Simulation summary

pristine Cu(111), surface Cu atom (bonded to 9 Cu, and to In of the adsorbate; level with the adsorbate-free surface's top heavy atom; one of 3 alike) beside reacted (3-dimethylaminopropyl)dimethylindium (split into C6H15InN (on Cu) and CH3 (on Cu)), adsorbed at an areal density of 1.14/nm² | r2SCAN+rVV10 (remark: other products may be lower) | minimum bond distance r_min(Cu–Cu): 2.49 Å | d_max(Cu–Cu): 2.53 Å | Cu–In bond length to the adsorbate: 2.70 Å